DFT results

the first transition state in the aqueous cleavage of the Si-N bond of Si(OH)3-NHSiH3 (a cluster model of silicon nitride) by H3PO4 with H3O⁺, 3 further explicit waters, etchant at 1 mol/L, its parts already together, associative path; at this point: Si-O forms / B3LYP-D4/C-PCM / Si–N_LG distance (LG: leaving group) 1.845 Å / absolute value of the imaginary frequency 44 cm-1 / r(Si–O, forming) 2.736 Å / ∠(incoming group···central atom–leaving group) 171 degrees